Task: estimate the transition-state theory on rev-vdW-DF2//r2SCAN+rVV10 (no better than guessing on published processes) result for the initial uptake of bis(ethylcyclopentadienyl)ruthenium after the inhibitor hexamethyldisilazane (100 Pa; a layer with a one-molecule gap in each cell wherever it stays, which leaves SiOCH with none) on bare Ru(0001) versus methylated amorphous SiO2 (a model of SiOCH), with 2.8 Si-CH3 and 1.4 OH per nm² (precursor at 10 Pa) (remark: this method missed its lab check on sticking probabilities; first steps on ideal surfaces, not a film's selectivity; one patch of a glass that a learned potential made; the slab may have a lower form; this approach missed its lab check on selectivity; uptake on Ru(0001) may be too high; uptake on SiOCH may be too high).
Answer: log10 of the uptake selectivity for Ru(0001) over SiOCH (ratio of rates) at 250 °C 17.8 and log10 of the uptake selectivity for Ru(0001) over SiOCH (ratio of rates) at 350 °C 15.0